Computed values

When Ag2HgSiSe2S2 (space group C2) is calculated with DFT (r2SCAN), the shear modulus μ is 14.1 GPa, the tensile modulus is 38.7 GPa, the lateral contraction ratio ν is 0.37, the ρ_calc is 5.79 g/cm³, the incompressibility K is 48.5 GPa and the Ranganathan–Ostoja-Starzewski anisotropy index is 0.45.
We ran DFT (r2SCAN) on the yttrium manganese rhodium phosphide Y2MnRh4P3 (space group P-4m2) and found that its shear modulus μ is 64.5 GPa, its tensile modulus is 172 GPa, its lateral contraction ratio ν is 0.33, its ρ_calc is 7.63 g/cm³, its incompressibility K is 168 GPa and its Ranganathan–Ostoja-Starzewski anisotropy index is 0.24.